When the H_i defect in ordered BeTe0.5Se0.5 [I-42d, no. 122] is calculated with DD-RSH-CAM, the E(1+/1-) - E_VBM is 1.33 eV and the E_CBM - E(1+/1-) is 1.95 eV.